Calculated properties

Calculations on MgCdSSe (11-20) [R3m] (thickness t = 6.2 Å) with PBE+D4 yield an ionization energy of 6.0 eV.